Computed values

compound & case & method & remark & C_Q(¹⁷O) [MHz] & electric-field-gradient (EFG) asymmetry η \\
\hline
InGaZnO4 in a low-density amorphous state at 4.75 g/cm³ & O atom (neighbours Ga at 1.86 Å (which has 3 O), Zn at 1.95 Å (4 O), In at 2.16 Å (5 O); 2.8 Å from the defect) at an O vacancy holding two H (charge 0; as two H on metals; the missing O was bonded to 2 In, 1 Ga and 1 Zn; nearest metals Zn at 2.0 Å, Ga at 2.4 Å, In at 2.5 Å, In at 2.5 Å and Ga at 3.3 Å) & HSE06 on r2SCAN geometries & such values missed their lab check; a learned potential made the glass; the sign means little, as η is near 1 & 2.61 & 0.98 \\